Within MS2, cubic perovskite PbSnO3 [Pm-3m] (at 4 GPa, started as Pmmm) is found to have an enthalpy relative to the Pm-3m phase of 0.00 meV/atom.